HSE06 predicts that a N-for-Sb substitution (N_Sb) in Al2SbAs [P-4m2] (an ordered alloy) has a distance from the N atom to its nearest neighbour, Al (charge 0) of 2.03 Å and a displacement of the N atom from the lattice site (charge 0) of 0.01 Å.